First-principles data

Task: estimate the r2SCAN meta-GGA result for the (110) surface of NiCuAl2 [P4/mmm] (6.1 Å film).
Answer: mean NN distance 2.468 Å, slab thickness d between the centres of the outermost atoms 4.245 Å and shortest nearest-neighbor distance 2.389 Å

Q: What does r2SCAN meta-GGA give for the (010) surface of titanium cobalt nickel silicide Ti2CoNiSi2 [Pmc2_1] (d_slab = 13.8 Å)?
A: The mean NN distance is 2.359 Å, the slab thickness d between the centres of the outermost atoms is 12.43 Å and the shortest nearest-neighbor distance is 2.227 Å.

Task: estimate the r2SCAN meta-GGA result for the (10-10) surface of lanthanum silver aluminum germanide La3AgAl3Ge2 [P-62m] (d_slab = 6.3 Å).
Answer: mean NN distance 2.811 Å, slab thickness d between the centres of the outermost atoms 5.296 Å and shortest nearest-neighbor distance 2.639 Å

Q: What does r2SCAN meta-GGA give for the (010) surface of Zr2TiRuN4 [P21/m] (8.0 Å film)?
A: The mean NN distance is 2.048 Å, the slab thickness d between the centres of the outermost atoms is 6.679 Å and the shortest nearest-neighbor distance is 1.930 Å.

Task: estimate the DFT (PBEsol) result for the (010) surface of intermetallic TaCo6Al5 [Cmmm] (d_slab = 6.1 Å).
Answer: mean NN distance 2.444 Å, slab thickness d between the centres of the outermost atoms 4.235 Å and shortest nearest-neighbor distance 2.399 Å

Task: estimate the r2SCAN meta-GGA result for the (001) surface of barium zinc oxide Ba4ZnO [Cmcm] (d_slab = 10.7 Å).
Answer: mean NN distance 2.647 Å, slab thickness d between the centres of the outermost atoms 9.529 Å and shortest nearest-neighbor distance 2.369 Å

Task: estimate the HSE06+D3 result for a sheet of Hf2SnS6 [P-31m] (1 layer).
Answer: mean NN distance 2.547 Å, vertical height h between the lowest and highest atoms 2.894 Å and unit-cell parameter a 6.299 Å

Q: What does r2SCAN meta-GGA give for the (0001) surface of hcp calcium (d_slab = 9.6 Å)?
A: The mean NN distance is 3.897 Å, the slab thickness d between the centres of the outermost atoms is 6.333 Å and the shortest nearest-neighbor distance is 3.897 Å.

Task: estimate the r2SCAN meta-GGA result for the (100) surface of SrCo2GeP [I4mm] (d_slab = 5.7 Å).
Answer: mean NN distance 2.367 Å, slab thickness d between the centres of the outermost atoms 4.567 Å and shortest nearest-neighbor distance 2.073 Å

Q: What does r2SCAN meta-GGA give for the (110) surface of intermetallic RuIr4 [I4/m] (d_slab = 12.8 Å)?
A: The mean NN distance is 2.629 Å, the slab thickness d between the centres of the outermost atoms is 11.65 Å and the shortest nearest-neighbor distance is 2.568 Å.

Task: estimate the DFT (PBEsol) result for the (110) surface of intermetallic FePt2Zn [P4/mmm] (d_slab = 5.9 Å).
Answer: mean NN distance 2.606 Å, slab thickness d between the centres of the outermost atoms 4.314 Å and shortest nearest-neighbor distance 2.570 Å

Q: What does DFT (PBEsol) give for the (10-10) surface of americium(III) chloride (AmCl3) [P6_3/m] (d_slab = 12.7 Å)?
A: The mean NN distance is 2.809 Å, the slab thickness d between the centres of the outermost atoms is 11.62 Å and the shortest nearest-neighbor distance is 2.754 Å.

Q: What does HSE06 hybrid DFT give for the (11-20) surface of rubidium niobium chloride RbNbCl6 [R-3m] (d_slab = 9.6 Å)?
A: The mean NN distance is 2.478 Å, the slab thickness d between the centres of the outermost atoms is 8.428 Å and the shortest nearest-neighbor distance is 2.321 Å.

Q: What does r2SCAN meta-GGA give for the (100) surface of ytterbium nickel borocarbide (YbNi2B2C) [I4/mmm] (d_slab = 6.9 Å)?
A: The mean NN distance is 1.816 Å, the slab thickness d between the centres of the outermost atoms is 5.433 Å and the shortest nearest-neighbor distance is 1.444 Å.

Q: What does r2SCAN meta-GGA give for the (110) surface of In2GeSTe2 [I4mm] (d_slab = 11.8 Å)?
A: The mean NN distance is 2.692 Å, the slab thickness d between the centres of the outermost atoms is 10.11 Å and the shortest nearest-neighbor distance is 2.362 Å.

Q: What does r2SCAN meta-GGA give for the (11-20) surface of Nb3WCN3 [P3m1] (d_slab = 7.3 Å)?
A: The mean NN distance is 2.124 Å, the slab thickness d between the centres of the outermost atoms is 5.815 Å and the shortest nearest-neighbor distance is 2.010 Å.

Q: What does r2SCAN meta-GGA give for the (110) surface of intermetallic FeRh2In [Fm-3m] (d_slab = 6.5 Å)?
A: The mean NN distance is 2.610 Å, the slab thickness d between the centres of the outermost atoms is 4.995 Å and the shortest nearest-neighbor distance is 2.573 Å.

Q: What does r2SCAN meta-GGA give for the (100) surface of niobium germanide Nb8Ge [Fmmm] (d_slab = 9.2 Å)?
A: The mean NN distance is 2.727 Å, the slab thickness d between the centres of the outermost atoms is 6.877 Å and the shortest nearest-neighbor distance is 2.701 Å.

Task: estimate the r2SCAN meta-GGA result for the (100) surface of Ca2Pd2Bi [P4/mbm] (3.9 Å film).
Answer: mean NN distance 2.757 Å, slab thickness d between the centres of the outermost atoms 2.412 Å and shortest nearest-neighbor distance 2.702 Å

Task: estimate the r2SCAN meta-GGA result for the (11-20) surface of strontium zinc silicide SrZnSi [P6_3/mmc] (d_slab = 8.5 Å).
Answer: mean NN distance 2.624 Å, slab thickness d between the centres of the outermost atoms 6.486 Å and shortest nearest-neighbor distance 2.321 Å

Q: What does r2SCAN meta-GGA give for the (10-10) surface of palladium gold antimonide PdAuSb2 [P-3m1] (d_slab = 7.4 Å)?
A: The mean NN distance is 2.711 Å, the slab thickness d between the centres of the outermost atoms is 5.872 Å and the shortest nearest-neighbor distance is 2.669 Å.

Task: estimate the DFT (PBEsol) result for the (100) surface of VCrFe [P4/nmm] (5.7 Å film) (remark: doubtful).
Answer: mean NN distance 2.343 Å, slab thickness d between the centres of the outermost atoms 4.282 Å and shortest nearest-neighbor distance 2.305 Å

Q: What does r2SCAN meta-GGA give for the (100) surface of intermetallic Nb7Ru [I4/mmm] (d_slab = 6.9 Å)?
A: The mean NN distance is 2.758 Å, the slab thickness d between the centres of the outermost atoms is 4.588 Å and the shortest nearest-neighbor distance is 2.637 Å.

Task: estimate the HSE06 hybrid DFT result for the (100) surface of Al2PAs [Pmn2_1] (d_slab = 7.9 Å).
Answer: mean NN distance 2.350 Å, slab thickness d between the centres of the outermost atoms 6.463 Å and shortest nearest-neighbor distance 2.294 Å

Q: What does HSE06+D3 give for a sheet of In2Po5 [C2/m] (1 layer)?
A: The mean NN distance is 2.904 Å, the vertical height h between the lowest and highest atoms is 4.307 Å, the unit-cell parameter a is 4.452 Å and the b-axis length is 17.07 Å.

Q: What does r2SCAN meta-GGA give for the (100) surface of TiCoGeSi [Pmn2_1] (d_slab = 7.6 Å)?
A: The mean NN distance is 2.369 Å, the slab thickness d between the centres of the outermost atoms is 6.214 Å and the shortest nearest-neighbor distance is 2.204 Å.

Task: estimate the r2SCAN meta-GGA result for the (10-10) surface of vanadium tungsten boride V2WB6 [P6/mmm] (d_slab = 9.0 Å).
Answer: mean NN distance 1.907 Å, slab thickness d between the centres of the outermost atoms 7.652 Å and shortest nearest-neighbor distance 1.708 Å

Q: What does HSE06 hybrid DFT give for the (11-20) surface of Y2CN2O2 [P-3m1] (d_slab = 9.2 Å)?
A: The mean NN distance is 1.762 Å, the slab thickness d between the centres of the outermost atoms is 7.386 Å and the shortest nearest-neighbor distance is 1.222 Å.

Q: What does r2SCAN meta-GGA give for the (101) surface of intermetallic Ag4Cu [P4/mmm] (d_slab = 8.4 Å)?
A: The mean NN distance is 2.695 Å, the slab thickness d between the centres of the outermost atoms is 7.662 Å and the shortest nearest-neighbor distance is 2.427 Å.

Task: estimate the r2SCAN meta-GGA result for the (110) surface of rock-salt gallium nitride (d_slab = 4.5 Å).
Answer: mean NN distance 2.066 Å, slab thickness d between the centres of the outermost atoms 2.892 Å and shortest nearest-neighbor distance 2.052 Å

Q: What does DFT (PBEsol) give for the (110) surface of cobalt nickel boride CoNi2B [Cmcm] (d_slab = 7.8 Å)?
A: The mean NN distance is 1.970 Å, the slab thickness d between the centres of the outermost atoms is 6.836 Å and the shortest nearest-neighbor distance is 1.891 Å.

Task: estimate the DFT (PBEsol) result for a thin (100)-oriented layer of intermetallic Pt3Ni (≈8 Å thick, Ni → V substitution at the outermost Ni sites).
Answer: mean NN distance 2.621 Å, vertical height h between the lowest and highest atoms 5.780 Å and minimum distance d_min from a substitution site to any atom in the rest of the slab 2.555 Å